Simulation summary

We ran PBEsol on titania in #154 (at the lattice parameters of GeO2) (remark: doubtful) and found that its CBM effective mass is 3.60 m0. As measured, unstrained TiO2 (anatase, I41/amd) has an electron mass of 1 m_e (approximate). We ran PBE on Y2GeSiO7 in #8 (uniaxial strain ε = -1.5% along [001]) and found that its CBM effective mass is 0.49 m0. We ran PBEsol on Zn2CdMg3Te6 in #156 and found that its CBM effective mass is 0.11 m0. We ran GFN1-xTB (tight binding) on ordered WSe0.25S1.75 in #8 (biaxially strained by -2% in the (100) plane) (remark: doubtful: it relaxed to a cell whose proportions differ from the given one's by over 8%) and found that its CBM effective mass is 0.63 m0. We ran PBE on ordered MgSe0.4Te0.6 in #12 (remark: doubtful) and found that its CBM effective mass is 0.24 m0. We ran LAK on ordered Ge1.5Si1.5N4 in #174 and found that its CBM effective mass is 0.36 m0. We ran PW91 on ordered Hf0.25Zr0.25Ti0.5O2 in #21 (remark: doubtful) and found that its CBM effective mass is 0.77 m0. We ran PBEsol on ordered Ba0.5Ca0.5TiO3 in #123 (uniaxial strain ε = +0.5% along [110]) and found that its CBM effective mass is 0.56 m0. We ran LDA on a sheet of ZrPtS2Se2 (+0.75% biaxial strain in its plane) and found that its CBM effective mass is 0.39 m0. We ran PBEsol on Si2CO6 in #21 and found that its CBM effective mass is 0.54 m0. When ordered Zr0.75Ti0.25O2 in #25 is calculated with rSCAN (remark: doubtful), the CBM effective mass is 2.73 m0. We ran rev-vdW-DF2 on PbSnSSe in Amm2 (remark: doubtful) and found that its CBM effective mass is 0.22 m0. When Ge2ZrSnO6 in #123 is calculated with PBEsol, the CBM effective mass is 0.29 m0. We ran PBE on ordered In0.5GaAl0.5O3 in #8 and found that its CBM effective mass is 0.23 m0. We ran PBE on chalcopyrite MgSiP2 in I-42d and found that its CBM effective mass is 0.36 m0. We ran optB88-vdW on MgFBr in P63/mmc (+2.4% uniaxial strain along [1-100], other dimensions held) and found that its CBM effective mass is 0.38 m0. When ordered Mg0.2Zn0.8S in #160 (biaxially strained by +3% in the (0001) plane) is calculated with PBE+D3(BJ), the CBM effective mass is 0.18 m0. We ran PBE+D3(BJ)+SOC on rubidium tin tribromide in #221 (+1% biaxial strain in (111), no Poisson relaxation) and found that its CBM effective mass is 0.08 m0. We ran r²SCAN on Zn3S2Se in #156 (biaxially strained by +1.5% in the (0001) plane) and found that its CBM effective mass is 0.17 m0. When natrite (soda ash) (+3% biaxial strain in (001), no Poisson relaxation) is calculated with LDA, the CBM effective mass is 0.61 m0. When gamma-tin(IV) nitride is calculated with PBEsol, the CBM effective mass is 0.09 m0. When LiInSn2O6 in Pmm2 is calculated with PBEsol, the CBM effective mass is 0.21 m0. When Ti2ZrPb3O9 in #35 is calculated with PBE (remark: doubtful), the CBM effective mass is 1.14 m0. We ran PBEsol on TlAgSe in #62 and found that its CBM effective mass is 0.18 m0. We ran LDA on Zn3SiO5 in P4/nmm and found that its CBM effective mass is 0.28 m0. We ran GLLB-SC on CdPbO2 in P4mm (at 3 GPa) (remark: doubtful) and found that its CBM effective mass is 0.72 m0. We ran PBE on nordenskiöldine (CaB2SnO6) (4 GPa) and found that its CBM effective mass is 0.72 m0. When SnSi3O8 in P2/m (+0.8% biaxial strain in the (001) plane) is calculated with PBE, the CBM effective mass is 0.42 m0. We ran PBE on Li2BiNbO6 in R-3 (at 2 GPa) and found that its CBM effective mass is 0.72 m0. When AlInZnO4 in #74 (uniaxial strain ε = -4.5% along [010]) is calculated with PBEsol+D3(BJ), the CBM effective mass is 0.26 m0. We ran r2SCAN+rVV10 on ordered W0.25Mo0.75Te2 in #25 (biaxially strained by +1.6% in the (010) plane) (remark: doubtful) and found that its CBM effective mass is 0.55 m0. When cubic K2TeBr6 in Fm-3m is calculated with GLLB-SC, the CBM effective mass is 0.44 m0.